{"compound": "YHSe2", "system": "neutral point defect V(Se) (4-fold site) in a sheet, supercell of 32 atoms", "method": "PBEsol", "remark": "doubtful", "total magnetization of the cell [μ_B]": 0.500, "maximum spin magnetic moment on a single atom [μ_B]": 0.030}